Computed values

Crystal	Symmetry	System	Method	Remark	Result	experiment
GeBiSbSe4	R3m	on the lattice of SnBiSbSe4	rev-vdW-DF2	doubtful: the gap is so narrow that the bands may be inverted	hole mass (harmonic mean over directions) 0.634 m_e	-
MoSeTe	-	two-dimensional crystal	HSE06@PBE	-	calculated band gap 1.58 eV	-
orthorhombic magnesium silicon nitride	-	+2% biaxial (010) strain at constant perpendicular cell length	DFT-PBEsol	-	hole mass (harmonic mean over directions) 1.434 m_e; energy relative to the unstrained cell 10.07 meV/atom; mean in-plane stress, positive in tension 7.316 GPa	-
Mo2SSe3	Pmn21	-2.4% biaxial strain in the (001) plane	rev-vdW-DF2	-	volume 19.2 Å³ per atom	-
HfNb2CN2	P-3m1	-	PET-OMat-S (machine-learned potential)	-	lowest optical phonon at the zone centre (negative if imaginary) 84.60 cm⁻¹	-
Ca2NiGaGe2	Pnnm	-	DFT-PBE	-	largest spin moment on one atom 0.000 μB	-
Fe6GaSn	P4/mmm	at 10 GPa	CHGNet 0.3.0 (machine-learned potential)	doubtful: it relaxed to a cell whose proportions differ from the given one's by over 8%	volume 11.9 Å³ per atom	-
AuSbTe2	R3m	biaxially strained by -1.5% in the (0001) plane	DFT-PBE	-	volume 27.6 Å³ per atom	-
ordered Sn0.1Si0.4Ge0.5	I-4	-	PET-OMat-S (machine-learned potential)	-	bulk modulus 65 GPa	-
galena (lead sulfide)	Fm-3m	-	DFT-PBE	-	calculated smallest direct gap 0.432 eV	smallest direct gap 0.41 eV (rocksalt, 300 K, direct)
ordered AlTe0.25Se0.5S0.25	P3m1	keeping the Ga4TeSe2S lattice	PBEsol+D3(BJ)	-	mean electron effective mass 0.41 electron masses	-
Fe7Ru	Im-3m	-	MACE-MPA-0 (machine-learned potential)	-	bulk modulus 198 GPa	-
MgLaYO4	I4mm	at 6 GPa	DFT-r2SCAN	-	volume 12.3 Å³ per atom	-
IrMoO5	Amm2	biaxially strained by -0.8% in the (001) plane	DFT-PBE	-	density of states within about 0.2 eV of the Fermi level 0.289 states/eV per atom; energy relative to the unstrained cell 3.008 meV/atom; mean in-plane stress, positive in tension -4.561 GPa	-
TiSi2O6	C222	-	DFT (LDA)	-	formation energy -3.17 eV per atom	-
SnO (tin monoxide)	Pmn2_1	-	optB86b-vdW	-	lowest optical phonon at the zone centre (negative if imaginary) 96.58 cm⁻¹	-